Compound  Symmetry  Case  Functional  Remark  Result
triclinic tungsten thiotetrabromide  P-1, no. 2  at the lattice parameters of WSCl<sub>4</sub>  HSE06+D3(BJ)  doubtful  effective mass of electrons 2.01 m₀
tetragonal SnBaLi<sub>2</sub>O<sub>4</sub>  I-42m, no. 121  -  PBEsol  doubtful  directionally averaged hole effective mass (harmonic mean) 1.402 m₀
carbon dioxide phase III  -  6 GPa  PBEsol+D3  -  effective mass of electrons 1.16 m₀
trigonal VPtHfS<sub>6</sub>  P312, no. 149  at the lattice parameters of HfZrVS<sub>6</sub>  PBEsol+DMFT  -  computed energy gap 0.0 eV